{"compound": "bond scission step c-[C(CCH)CCHCHCHCH]* → c-[C(C)CCHCHCHCH]* + CH* on Mo(110)", "method": "optB88-vdW//rev-vdW-DF2", "remark": "the same calculation in rev-vdW-DF2 missed its lab check", "Ea from the adsorbed reactant [eV]": 1.12}
{"compound": "a-In–Ga–Zn–O with cation ratio In:Ga:Zn = 2:1:2", "system": "O atom (bonded to 1 In and 3 Ga; 2.95 Å from the defect) at an O vacancy (charge 0; the missing O was bonded to 1 In, 1 Ga and 1 Zn; nearest metals Ga at 1.6 Å, Zn at 1.6 Å, In at 2.0 Å, In at 3.5 Å and Ga at 3.6 Å)", "method": "HSE06 on r²SCAN geometries", "remark": "such values missed their lab check; a learned potential made the glass", "¹⁷O quadrupolar coupling constant C_Q [MHz]": -2.35}
{"compound": "NiSb3", "space_group": "Im-3", "system": "at the r2SCAN equilibrium geometry", "method": "r²SCAN with spin–orbit coupling + Boltzmann transport with a constant mean free path", "remark": "not checked against measurements", "orbital MR (B ⊥ I, Bλ = 100 T nm, three-axis average) [%]": 2.9, "orbital MR (B ⊥ I, Bλ = 1000 T nm, three-axis average) [%]": 44, "longitudinal orbital magnetoresistance Δρ/ρ at Bℓ = 100 T nm, averaged over three axes [%]": 1.1, "longitudinal orbital magnetoresistance Δρ/ρ at Bℓ = 1000 T nm, averaged over three axes [%]": 14}
{"compound": "F/Si(100)-(2×1) with F-Si-Si-F dimers", "system": "etch step F2(g) → F (on a further Si and a further Si) + F (on a further Si), with the surface's Si-Si parted (the first reaction of F2 near the Si-O back bond of (*O)2(*SiF)SiF; O inserted in two of its back bonds), lateral cell size: 1.18 nm²", "method": "transition-state theory on RPBE//r²SCAN+rVV10", "remark": "r2SCAN+rVV10 missed its lab check on barriers; another bond may react more easily; the saddle may be that of another motion", "log10 of the elementary-step rate per free surface site in s⁻¹ from the gas at p = 1 Torr and T = 25 °C": -0.7, "log10 of the elementary-step rate per free surface site in s⁻¹ from the gas at p = 1 Torr and T = 250 °C": 1.2, "log10 of the elementary-step rate per free surface site in s⁻¹ from the gas at p = 1 Torr and T = 600 °C": 2.3}
{"compound": "indium-doped GaN, hexagonal BN-like polymorph with planarity enforced, 16.7% cation-site doping", "system": "zero stress, one Ga40In8N48 special quasirandom structure (SQS)", "method": "DFT (r2SCAN)", "remark": "not checked against measurements", "energy referenced to the wurtzite polymorph [meV per formula unit]": 462.9}
{"compound": "gas-phase dissociative electron attachment e⁻ + GeH2(OMe2) → GeH(OMe2) + H⁻", "method": "B2GP-PLYP-D3(BJ)//ωB97X-D3(BJ)", "remark": "not checked against measurements", "thermodynamic threshold energy at 0 K [eV]": 2.42}
{"compound": "pristine Pt(111) compared to a-SiO2 with a surface OH density of 4.1 per nm²", "system": "initial uptake of HfCl4 after the inhibitor 3-hexyne (100 Pa; a layer with a one-molecule gap in each cell wherever it stays), gas-phase precursor at a pressure of 10 Pa", "method": "transition-state theory on optB88-vdW//r²SCAN+rVV10 (no better than guessing on published processes)", "remark": "r2SCAN+rVV10 missed its lab check on sticking probabilities; first steps on ideal surfaces, not a film's selectivity; one patch of a glass that a learned potential made; the limits are for a further step that takes 1 s or no time; the slab has a lower form; this approach missed its lab check on selectivity; uptake on Pt(111) may be too low", "lower bound on the orders of magnitude by which uptake is faster on Pt(111) than on SiO2 at 150 °C": -7.4, "lower bound on the orders of magnitude by which uptake is faster on Pt(111) than on SiO2 at 250 °C": -9.1, "lower bound on the orders of magnitude by which uptake is faster on Pt(111) than on SiO2 at 350 °C": -10.2, "upper bound of log_10(r_Pt(111)/r_SiO2), r = uptake rate, at 150 °C": 0.0, "upper bound of log_10(r_Pt(111)/r_SiO2), r = uptake rate, at 250 °C": 0.0, "upper bound of log_10(r_Pt(111)/r_SiO2), r = uptake rate, at 350 °C": 0.0}
{"compound": "a-GaZnO (Ga:Zn = 1:1)", "system": "Zn atom (bonded to 4 O; 3.65 Å from the defect) (the lower in shift of 2 such) at an O vacancy holding two H (charge +2; as one H on metal and a hydroxyl; the missing O was bonded to 2 Ga and 2 Zn; nearest metals Ga at 1.8 Å, Zn at 2.6 Å, Zn at 2.9 Å, Ga at 3.0 Å and Zn at 3.1 Å)", "method": "DFT (r2SCAN)", "remark": "not checked against measurements; a learned potential made the glass; without the cell's charged background, about 0.2 eV higher per unit of positive charge; with the core hole its sign may differ", "initial-state contribution to the Zn 1s binding energy shift from the average over Zn atoms in the defect-free film [eV]": -0.76, "Zn 1s binding energy shift in the initial-state approximation, relative to the same atom without the defect [eV]": -0.02}